Calculated properties

- the reaction Rh(CH3C(O)CHC(CH2)O)* → Rh* + CH3C(O)CHC(CH2)O* on Rh(100): rev-vdW-DF2 (remark: the barrier may be too low, as DFT didn't follow the whole path; an earlier saddle may be higher) Rh-C distance in the transition state (breaking bond) 3.07 Å, magnitude of the transition state's imaginary frequency (rigid slab) 56 cm-1, net Bader charge on the adsorbate in the transition state -0.91 e, zero-point correction to the forward barrier -0.02 eV